Calculated properties

formula  symmetry  system  theory  remark  result
trigonal ordered Hf0.25Zr0.75Sb0.5P0.5  P3m1  Se substitutional on P (Se_P) (next to 3 Hf and 3 Zr), 1/8 substitution  HSE06  -  density of states within about 0.4 eV of the Fermi level 0.217 states/eV per atom
hexagonal BaAgHgGa3  P63/mmc  -  PET-MAD-S 1.6 (machine-learned potential)  -  energy of formation -0.25 eV per atom
tetragonal YOs2Si2  I4/mmm  -  GGA-PBEsol  -  energy of formation -0.74 eV per atom
orthorhombic InGaNSb  Pmn21  -  GGA-PBEsol  -  bulk modulus 76 GPa
rhombohedral CoAg3Al3  R3m  -  EAM (force field)  -  lowest optical phonon at the zone centre (negative if imaginary) 35.20 cm⁻¹
tetragonal CuTi2Sb3  P-4m2  As substitutional on Sb (As_Sb) (5-fold site), 1/12 substitution  r²SCAN  -  substitution energy -0.40 eV
monoclinic Mg7In2Ga2  C2/m  (100) slab, 6.8 Å thin film  GGA-PBEsol  -  mean distance to the nearest neighbour 2.808 Å; distance between the film's outermost nuclei 5.457 Å; shortest distance between two atoms 2.726 Å
cubic ordered ScZr0.25Ti0.75Co2  Pm-3m  -  GGA-PBEsol  doubtful  net moment 0.13 μB per atom